Computed values

With r2SCAN+rVV10+SOC, we obtain for LaAu<sub>5</sub>F<sub>8</sub> (No. 119) (remark: doubtful: it includes the strain energy of another functional's geometry) a formation energy from the elements of -1.58 eV/atom.
With DFT-PBEsol, we obtain for Cu2CdSiSeTe3 (Cm) a formation energy from the elements of -0.18 eV/atom.
Calculations on LaN (No. 217) with DFT-PBEsol yield a formation energy from the elements of -1.13 eV/atom. As measured, LaN (Fm-3m) has a formation enthalpy of -72 kcal/mol (298 K).
Calculations on CdHg4SSeTe3 (Cm, #8) with AM05 (remark: doubtful: it includes the strain energy of another functional's geometry) yield a formation energy from the elements of -0.24 eV/atom.
Calculations on TiCr<sub>2</sub>CN<sub>2</sub> (No. 156) with DFT-PBEsol yield a formation energy from the elements of -0.70 eV/atom.
With PET-OMat-S (machine-learned potential), we obtain for Y<sub>2</sub>Ga<sub>2</sub>AlN<sub>5</sub> (No. 160) a formation energy from the elements of -0.90 eV/atom.
With OFR2, we obtain for La<sub>3</sub>LuAu<sub>4</sub>O<sub>4</sub> (No. 107) a formation energy from the elements of -2.29 eV/atom.
Calculations on Sr<sub>4</sub>TeSI<sub>2</sub> (No. 10) with DFT-r2SCAN yield a formation energy from the elements of -1.82 eV/atom.
Calculations on InGa<sub>3</sub>N<sub>3</sub>As (No. 156) with SevenNet-l3i5 (machine-learned potential) yield a formation energy from the elements of -0.09 eV/atom.
With r2SCAN+SOC, we obtain for Sc2InN3 (Cmcm) (remark: doubtful: it includes the strain energy of another functional's geometry) a formation energy from the elements of -1.40 eV/atom.
Calculations on Au2CdGeSe2Te2 (Fmm2) with DFT-r2SCAN yield a formation energy from the elements of -0.17 eV/atom.
Calculations on Ge2TiF8 (C2/m) with vdW-DF-cx (remark: doubtful: it includes the strain energy of another functional's geometry) yield a formation energy from the elements of -2.72 eV/atom.
Calculations on SnPb3STe3 (Pmm2) with DFT-PBEsol yield a formation energy from the elements of -0.37 eV/atom.
Calculations on ZnSnF<sub>6</sub> (No. 149) with PBEsol+D3(BJ) yield a formation energy from the elements of -2.42 eV/atom.
With PET-MAD-S 1.6 (machine-learned potential), we obtain for AcSBr (No. 129) a formation energy from the elements of -2.49 eV/atom.
With mBEEF, we obtain for Sc2InAlN4 (Cm) (remark: doubtful: it includes the strain energy of another functional's geometry) a formation energy from the elements of -1.24 eV/atom.
Calculations on CaMgNb<sub>2</sub>B<sub>8</sub> (No. 71) with DFT-r2SCAN yield a formation energy from the elements of -0.56 eV/atom.
With DFT-PBEsol, we obtain for BaMnPF (No. 129) a formation energy from the elements of -1.92 eV/atom.
With DFT-PBEsol, we obtain for CsTaF<sub>3</sub> (No. 221) a formation energy from the elements of -1.83 eV/atom.
With AM05, we obtain for TiRh<sub>2</sub>Sn (No. 139) a formation energy from the elements of -0.76 eV/atom.
Calculations on CsAcSeTe (R3m) with PET-OMat-S (machine-learned potential) yield a formation energy from the elements of -1.65 eV/atom.
With r2SCAN+SOC, we obtain for TaZrMoP<sub>3</sub> (No. 146) a formation energy from the elements of -1.01 eV/atom.
Calculations on Re<sub>3</sub>S<sub>4</sub>SeTe (No. 8) with r2SCAN+D3(BJ) yield a formation energy from the elements of -0.35 eV/atom.
With DFT-r2SCAN, we obtain for SrMg<sub>2</sub>In<sub>3</sub>Pd<sub>2</sub> (No. 8) a formation energy from the elements of -0.57 eV/atom.